compound & space group & method & unit cell dimension a [Å] & c-axis length [Å] \\
\hline
ordered Mo0.5W0.5O3 & P4mm & DFT (PBEsol) & 5.304 & 3.964 \\